Calculated properties

We ran r2SCAN+rVV10 with HSE06 band edges on the fcc Au(110)/monoclinic TiS3(001) contact (remark: this method failed a lab check: a barrier's change between two metals on one substrate) and found that its Schottky barrier to the conduction band is 0.217 eV and its Schottky barrier to the valence band is 0.869 eV.